ordered AgIn0.5Ga0.5Se2 (I-4, no. 82), 1 + 1 superlattice by SevenNet-0 (machine-learned potential) -> V/N 27 Å³ per atom